DFT results

Zn4SeSPo2 (I-4) / DFT (PBEsol) / hole mass (harmonic mean over directions) 0.092 m_e / shear modulus (Hill average) 24.17 GPa / Young's modulus (Hill average) 63.23 GPa / elastic constant C11 75.68 GPa / elastic constant C12 43.70 GPa